Ga4AlAs5 (space group Cmc21)
functional: r2SCAN+rVV10
D<sub>calc</sub>: 5.01 g/cm^3
decomposition energy (negative if stable): 13 meV/atom
E<sub>coh</sub>: 3.58 eV per atom

orthorhombic TaWSi<sub>4</sub> (space group Cmmm, #65)
functional: DFT (r2SCAN)
D<sub>calc</sub>: 9.48 g/cm^3
decomposition energy (negative if stable): 44 meV/atom
E<sub>coh</sub>: 6.11 eV per atom
density of states at the Fermi level: 0.22 per eV per atom

hexagonal LaSmThAl<sub>6</sub> (space group P-6m2, #187)
functional: DFT (r2SCAN)
D<sub>calc</sub>: 5.26 g/cm^3
decomposition energy (negative if stable): 36 meV/atom
density of states at the Fermi level: 0.43 per eV per atom

orthorhombic SrLaGa (space group Cmcm, #63)
functional: r2SCAN+rVV10
D<sub>calc</sub>: 4.50 g/cm^3
E<sub>coh</sub>: 3.48 eV per atom
density of states at the Fermi level: 1.028 per eV per atom

tetragonal AcPdBiTe (space group P4/nmm, #129)
functional: DFT-PBE
D<sub>calc</sub>: 9.71 g/cm^3
decomposition energy (negative if stable): 82 meV/atom
E<sub>coh</sub>: 4.01 eV per atom
density of states at the Fermi level: 0.31 per eV per atom

monoclinic Li<sub>2</sub>PbCl<sub>6</sub> (space group C2, #5)
functional: r2SCAN+rVV10
D<sub>calc</sub>: 3.42 g/cm^3
E<sub>coh</sub>: 3.01 eV per atom

CsRu2As2 (space group I4/mmm)
functional: DFT-PBE
D<sub>calc</sub>: 6.49 g/cm^3
decomposition energy (negative if stable): -89 meV/atom
E<sub>coh</sub>: 4.42 eV per atom
density of states at the Fermi level: 0.60 per eV per atom

N3 Pr1 W1 (space group #161)
functional: DFT (r2SCAN)
D<sub>calc</sub>: 9.52 g/cm^3
decomposition energy (negative if stable): -61 meV/atom

trigonal LiTiON (space group P-3m1, #164)
functional: r2SCAN+rVV10
D<sub>calc</sub>: 3.61 g/cm^3
decomposition energy (negative if stable): 295 meV/atom
E<sub>coh</sub>: 5.55 eV per atom

monoclinic RbSbO<sub>2</sub> (space group C2/c, #15)
functional: r2SCAN+rVV10
D<sub>calc</sub>: 4.92 g/cm^3
E<sub>coh</sub>: 4.01 eV per atom

orthorhombic SrLa<sub>3</sub>Ga<sub>6</sub> (space group Amm2, #38)
functional: DFT (r2SCAN)
D<sub>calc</sub>: 5.85 g/cm^3
decomposition energy (negative if stable): 19 meV/atom
E<sub>coh</sub>: 3.78 eV per atom
density of states at the Fermi level: 0.51 per eV per atom

rhombohedral WReB<sub>6</sub> (space group R3m, #160)
functional: DFT (r2SCAN)
D<sub>calc</sub>: 9.95 g/cm^3
E<sub>coh</sub>: 6.77 eV per atom
density of states at the Fermi level: 0.359 per eV per atom

antiperovskite Li<sub>3</sub>OCl
functional: DFT (r2SCAN)
D<sub>calc</sub>: 2.10 g/cm^3
decomposition energy (negative if stable): 25 meV/atom
E<sub>coh</sub>: 3.77 eV per atom

D019 ZrNi3 (space group P63/mmc)
functional: DFT (r2SCAN)
D<sub>calc</sub>: 8.65 g/cm^3
decomposition energy (negative if stable): -33 meV/atom
E<sub>coh</sub>: 5.35 eV per atom
density of states at the Fermi level: 0.33 per eV per atom
observed: density = 8.3 g/cm³

trigonal V<sub>6</sub>Au<sub>6</sub>Al<sub>2</sub>C<sub>3</sub> (space group P-3m1, #164)
functional: DFT (r2SCAN)
D<sub>calc</sub>: 11.27 g/cm^3
decomposition energy (negative if stable): 38 meV/atom
E<sub>coh</sub>: 5.01 eV per atom
density of states at the Fermi level: 0.51 per eV per atom

tetragonal MgCdSiSe<sub>4</sub> (space group I-4, #82)
functional: r2SCAN+rVV10
D<sub>calc</sub>: 4.47 g/cm^3
E<sub>coh</sub>: 3.50 eV per atom